{"formula": "the gas-phase dissociative ionization e⁻ + TeHMe → TeMe + H⁺ + 2 e⁻", "xc": "CCSD(T)//ωB97X-D3(BJ)", "remark": "not checked against measurements", "thermochemical threshold energy at 0 K [eV]": 16.28}